Calculated properties

crystal & system & method & electron affinity χ [eV] \\
\hline
ordered HfPtSe$_{1.5}$S$_{2.5}$ & 2D sheet & r2SCAN+rVV10 & 4.82 \\
CdF$_2$ & 2D sheet & DFT (PBE) & 4.94 \\